Calculated properties

PET-OMAD-S (machine-learned potential) gives a neutral missing Hf atom (VHf) in Ba3YHf2O9 (P-3m1, no. 164) (30-atom simulation cell, with respect to the elemental phases) an E_f of 18.07 eV.

HSE predicts that a neutral missing Si atom (VSi) (next to 8 Co and 2 Ni) in Co3NiSi2 (Pmn21, no. 31) (24-atom simulation cell, with respect to the elemental phases) (remark: doubtful: it includes the strain energy of another functional's geometry) has an E_f of 1.88 eV.

GGA-PBEsol gives a neutral O interstitial in Ba2PdCuP2 (P-6m2) (24-atom cell, from the pure elements) an E_f of -3.05 eV.

HSE gives a neutral missing Al atom (VAl) in In5AlP5Sb (P3m1, no. 156) (48-atom simulation cell, with respect to the elemental phases) (remark: doubtful: it includes the strain energy of another functional's geometry) an E_f of 4.28 eV.

HSE gives a neutral S vacancy (site 2 of 4) in a sheet of Sn2PtS4Se2 (27-atom cell, from the pure elements) an E_f of 1.86 eV.

r2SCAN+D4 gives a neutral Ag-on-La antisite (17-fold site) in La3Ag5Zn6 (C2/m) (28-atom cell, from the pure elements) an E_f of 2.22 eV.

SevenNet-0 (machine-learned potential) predicts that a neutral missing B atom (VB) (site 1 of 2) in TiWB2 (Amm2, no. 38) (28-atom simulation cell, with respect to the elemental phases) has an E_f of 1.82 eV.

GGA-PBEsol gives a neutral missing S atom (VS) in NiCr2S4 (Fd-3m, no. 227) (28-atom simulation cell, with respect to the elemental phases) (remark: doubtful) an E_f of 3.04 eV.

HSE gives a neutral missing Pt atom (VPt) in Ti6PtSn (Pm-3, no. 200) (32-atom simulation cell, with respect to the elemental phases) (remark: doubtful: it includes the strain energy of another functional's geometry) an E_f of 6.35 eV.

GGA-PBEsol gives a neutral missing C atom (VC) (next to 1 Fe) in Y2FeC2 (C2/m, no. 12) (30-atom simulation cell, with respect to the elemental phases) an E_f of 1.07 eV.

rVV10 gives a neutral Sn-on-Pb antisite (SnPb) (site 2 of 3) in Pb3SnSe2Te2 (P4mm, no. 99) (32-atom simulation cell, with respect to the elemental phases) an E_f of 0.24 eV.

AM05 predicts that a neutral missing Al atom (VAl) in CuAl2Se4 (P-42m, no. 111) (28-atom simulation cell, with respect to the elemental phases) (remark: doubtful: it includes the strain energy of another functional's geometry) has an E_f of 2.93 eV.